Q: What does r2SCAN+rVV10//rev-vdW-DF2 give for Ru(tmm)(CO)* → Ru(CO)* + tmm* on the Ru(0001) surface (tmm: trimethylenemethane) (remark: the same calculation in rev-vdW-DF2 missed its lab check; close to its periodic image, so may depend on the cell's size)?
A: The intrinsic activation energy of the surface step, from the adsorbed reactant is 0.81 eV.

Q: What does r2SCAN+rVV10//rev-vdW-DF2 give for Al(CH3)Cl2(a) → AlCl2(a) + CH3(a) on the molybdenum (111) surface (remark: the same calculation in rev-vdW-DF2 missed its lab check)?
A: The intrinsic activation energy of the surface step, from the adsorbed reactant is 0.58 eV and the transition-state level on the energy profile, with the gas-phase reactant as zero is -3.44 eV.